First-principles data

DFT (r2SCAN) predicts that Sc₅Co₄Si₁₀ (P4/mbm, no. 127) has a colour CIELAB (L*) of 75, a colour CIELAB (a*) of 2, a colour CIELAB (b*) of 1 and a colour CIELAB (C*) of 3. r²SCAN+rVV10 predicts that RhTe₂S₆ (C2/m, no. 12) has a colour CIELAB (L*) of 68, a colour CIELAB (a*) of -1, a colour CIELAB (b*) of -3 and a colour CIELAB (C*) of 3.